{"formula": "hydroxylated m-HfO2(-111) with 2.3 terminal and 2.3 bridging OH groups per nm²", "case": "band of the C-C stretch of CH2 bonded to C and Si (mixed with the C-C stretch of CH3 bonded to C; rock of CH3 bonded to C; the lower in wavenumber of 2 such; one mode per cell) at the reacting site after the step O-H* + Si(nPr)Cl3 → O-Si(nPr)Cl2* + HCl, simulation cell of 1.3 nm²", "xc": "r²SCAN+rVV10", "remark": "such values missed their lab check in r2SCAN+rVV10; the product may have lower forms", "harmonic wavenumber [cm-1]": 914, "harmonic wavenumber with D in place of H [cm-1]": 726}
{"formula": "beta-SiC", "case": "defect pair of O incorporated on the C sublattice and a C antisite on the Si site, 3C polytype, charge +1, C3v symmetry, local vibrational mode: the highest of 2, mostly of atoms other than the defect's C and O, in a phonon gap", "xc": "HSE06 at r²SCAN's lattice", "remark": "its lab check passed, but had no case like this", "harmonic wavenumber [cm-1]": 727}
{"formula": "SiO2 (amorphous, surface OH: 4.1 nm⁻²)", "case": "band of the bend of OH bonded to Si (mixed with the motion of the slab's own bonds; Si-O stretch of OH bonded to Si; the 2nd highest in wavenumber of 3 such; one mode per cell) at the reacting site before the step O-H* + SiMe3(NMe2) → O-SiMe2(NMe2)* + CH4, simulation cell of 1.5 nm²", "xc": "DFT (PBEsol)", "remark": "such values missed their lab check in r2SCAN+rVV10; one small patch, and a learned potential made the glass; less sure, as it couples to atoms that were held", "harmonic wavenumber [cm-1]": 853}
{"formula": "amorphous Al2O3 with 7.2 OH per nm²", "case": "band of the bend of OH bonded to Al (mixed with the antisymmetric Al-O stretch of OH bonded to three Al; the lower in wavenumber of 2 such; one mode per cell) at the reacting site before the step O-H* + HfCl4 → O-HfCl3* + HCl, 1.1 nm² cell", "xc": "r²SCAN+rVV10", "remark": "such values missed their lab check in r2SCAN+rVV10; one small patch, and a learned potential made the glass; other bonds also changed, which the equation doesn't show; less sure, as it couples to atoms that were held", "harmonic wavenumber [cm-1]": 661}
{"formula": "β-Si3N4(0001) functionalized with NH2 at 6.0/nm² and NH at 6.0/nm²", "case": "loss peak (mostly the C-H stretch of CH3 bonded to N) in the infrared difference spectrum (after less before, reacting groups only, field normal to the surface, 20 cm-1 line width) of the step N-Hf(NH2)(NMe2)2* + NH3 → N-Hf(NH2)2(NMe2)* + HNMe2 (earlier: Hf(NMe2)4 binds at N-H and loses NMe2 as HNMe2, then NH3 replaces the grafted group's NMe2 with NH2, releasing HNMe2), simulation cell of 1.5 nm²", "xc": "r²SCAN+rVV10", "remark": "such values missed their lab check in r2SCAN+rVV10; the product may have lower forms", "harmonic wavenumber [cm-1]": 3081}
{"formula": "diamond-cubic Ge", "case": "defect pair of an interstitial F atom and substitutional Sn, at the measured lattice, charge +1, C1 but nearly Cs symmetry, local vibrational mode: the 2nd highest of 2", "xc": "hybrid DFT (HSE06)", "harmonic wavenumber (64-site cell, one k-point) [cm-1]": 313}
{"formula": "bare Ru(0001)", "case": "band of the symmetric Ru-O stretch of O bonded to three Ru (the lower in wavenumber of 2 such; one mode per cell) at the reacting site after the step RuO4 → RuO3* + O*, 1.0 nm² cell", "xc": "r²SCAN+rVV10", "remark": "such values missed their lab check in r2SCAN+rVV10; the product may have lower forms", "harmonic wavenumber [cm-1]": 523}
{"formula": "cubic GaP", "case": "defect pair of Si incorporated on the Ga sublattice and Si incorporated on the Ga sublattice, charge +1, C2v symmetry, local vibrational mode: the 3rd highest of 6, shared by the defect's Si and Si", "xc": "RPBE at r²SCAN's lattice", "harmonic wavenumber (64-site cell, one k-point) [cm-1]": 451}
{"formula": "H-terminated Si(110) (apart from the reaction site)", "case": "band of the bend of SiH bonded to three Si (4 modes per cell) beside the reacting site before the step Ga(CH3)3(g) → Ga(CH3)2* + CH3* (at two bonded surface atoms (bare Si and bare Si)), simulation cell of 1.3 nm²", "xc": "DFT (PBEsol)", "harmonic wavenumber (intensity-weighted mean) [cm-1]": 591}
{"formula": "ordered Hf0.5Zr0.5O2", "sg": "Pc", "case": "defect pair of Si incorporated on the Hf sublattice and C incorporated on the O sublattice, polar orthorhombic phase, Hf and Zr in alternate (001) planes, charge -2, at a 4-fold site of O, C1 symmetry, local vibrational mode: the highest of 3", "xc": "RPBE at r²SCAN's lattice", "remark": "its lab check passed, but had no case like this; the structure may be metastable in r2SCAN", "harmonic wavenumber [cm-1]": 891}
{"formula": "zincblende GaAs", "sg": "F-43m", "case": "defect pair of N incorporated on the As sublattice and a Ga antisite on the As site, charge -1, Cs symmetry, local vibrational mode: the 2nd highest of 3", "xc": "HSE06 at r²SCAN's lattice", "remark": "the cell may be too small", "harmonic wavenumber (64-site cell, one k-point) [cm-1]": 458}
{"formula": "hexagonal La2O3", "sg": "P-3m1", "case": "defect pair of Si incorporated on the La sublattice and N incorporated on the O sublattice, charge -2, at a 6-fold site of O, C1 but nearly Cs symmetry, local vibrational mode: the 2nd highest of 3, mainly a stretch of O-Si", "xc": "RPBE at r²SCAN's lattice", "remark": "its lab check passed, but had no case like this", "harmonic wavenumber [cm-1]": 585}
{"formula": "zircon-type HfSiO4", "case": "defect pair of an O monovacancy and Al incorporated on the Si sublattice, charge +1, Cs symmetry, local vibrational mode: the highest of 2, in a phonon gap", "xc": "HSE06 at r²SCAN's lattice", "remark": "its lab check passed, but had no case like this", "harmonic wavenumber [cm-1]": 848}
{"formula": "hexagonal GaN", "case": "defect pair of P incorporated on the N sublattice and B incorporated on the Ga sublattice, charge 0, Cs symmetry, local vibrational mode: the 3rd highest of 7, mostly of atoms other than the defect's B, in a phonon gap", "xc": "RPBE at r²SCAN's lattice", "remark": "its lab check passed, but had no case like this", "harmonic wavenumber [cm-1]": 460}
{"formula": "Ir(111) surface with a (2×2) overlayer of O in fcc hollows at 0.25 ML coverage", "case": "gain peak (mostly the symmetric C-H stretch of CH3 bonded to C) in the infrared difference spectrum (after less before, reacting groups only, field normal to the surface, 20 cm-1 line width) of the step Ru(EtCp)2 → C14H17Ru* + H* (Ru(EtCp)2 dissociates at a C-H bond of an ethyl's CH3), simulation cell of 1.0 nm²", "xc": "r²SCAN+rVV10", "remark": "such values missed their lab check in r2SCAN+rVV10; the product may have lower forms", "harmonic wavenumber [cm-1]": 3012}
{"formula": "B4 ZnO", "case": "defect pair of S incorporated on the O sublattice and Cu incorporated on the Zn sublattice, charge +2, C1 symmetry, local vibrational mode: the highest of 3 found about its light atoms, mainly a stretch of O-S", "xc": "PBEsol at r²SCAN's lattice", "remark": "its lab check passed, but had no case like this", "harmonic wavenumber [cm-1]": 721}
{"formula": "bare amorphous InGaZnO4", "case": "band of the symmetric C-H stretch of CH3 bonded to Ga (one mode per cell) at the reacting site before the step AlMe2* → AlMe* + Me* (earlier: AlMe3 monomer dissociates at its bond to Me), 1.2 nm² cell", "xc": "rev-vdW-DF2", "remark": "such values missed their lab check in r2SCAN+rVV10; one small patch, and a learned potential made the glass", "harmonic wavenumber [cm-1]": 2952}
{"formula": "clean Mo(110)", "case": "band of the antisymmetric C-H stretch of CH3 bonded to C (6 modes per cell) at the reacting site after the step SiH3(NiPr2) → SiH3* + NiPr2*, simulation cell of 1.1 nm²", "xc": "DFT (PBEsol)", "remark": "such values missed their lab check in r2SCAN+rVV10; the product may have lower forms", "harmonic wavenumber (intensity-weighted mean) [cm-1]": 3033}
{"formula": "2H-WSe2", "sg": "P6_3/mmc", "case": "defect pair of an interstitial H atom and Ta incorporated on the W sublattice, 2H polytype, at the measured lattice, charge 0, C2v symmetry, local vibrational mode: the highest of 3", "xc": "DFT (r2SCAN)", "harmonic wavenumber [cm-1]": 1409, "harmonic wavenumber (D in place of the defect's H) [cm-1]": 998}